Compound; Space group; System; Theory; Remark; Result
AgAl6Cu; P-6m2; external pressure of 2.5 GPa; WC; -; D(E) averaged from about 0.2 eV below to about 0.2 eV above EF 0.411 states/eV per atom
tetragonal molybdenum monoboride; -; under uniaxial strain of -1% in the [110] direction; PET-MAD-S 1.6 (machine-learned potential); -; "strain energy Es 1.488 meV/atom; σ_uniaxial (tensile > 0) -4.660 GPa"
BInNP; P3m1; -; r2SCAN+D3(BJ)-ATM; -; formation energy from the elements -0.26 eV atom⁻¹
ordered In0.5Ga0.5N; P3m1; -; DFT (PBEsol); without LO-TO splitting; highest-frequency Γ mode without LO–TO splitting 646 cm-1
BaPd5; P6/mmm; sheared by +6.75% between the [11-20] and [1-100] axes; optB88-vdW; -; D(E) averaged from about 0.2 eV below to about 0.2 eV above EF 0.858 states/eV per atom
MgCdSn2O6; R3; at 3 GPa; MACE-MPA-0 (machine-learned potential); -; atomic volume 12.2 Å3/atom
Sn2CO2; I-4m2; -; PBE0; -; theoretical band gap 1.91 eV
IrRu; P4/mmm; -; revPBE; without LO-TO splitting; highest-frequency Γ mode without LO–TO splitting 160 cm-1
AuBiCuSn; P3m1; -; r2SCAN meta-GGA; doubtful; mean carrier speed at the Fermi energy 8.251 10⁵ m/s
HfNiSi2; Pmma; -; PET-OMat-S (machine-learned potential); -; "Hill shear modulus 66.21 GPa; isotropic Young's modulus in the Voigt–Reuss–Hill (VRH) scheme 170.7 GPa; ν_VRH 0.289; longitudinal sound speed in the polycrystalline material 5.241 km/s; polycrystalline shear wave velocity 2.856 km/s; Debye temperature from elastic constants 384.6 K"
Cd2IP; R3m; under uniaxial strain of +2% in the [1-100] direction; PET-OMat-S (machine-learned potential); -; "strain energy Es 1.752 meV/atom; σ_uniaxial (tensile > 0) 0.838 GPa"
Ba3TaZr2O9; P4/mmm; -; MACE-MPA-0 (machine-learned potential); -; atomic volume 15.0 Å3/atom